Crystal  Symmetry  System  Functional  E_vac − E_F [eV]
(001) Al4 Ir5 Mn1 surface  P4/mmm  terminated by a half layer of Al over Ir  r²SCAN  4.2
Zn3Mn3O8  C2/m  (11-1) surface, ending in Zn over 2 O  r²SCAN  4.2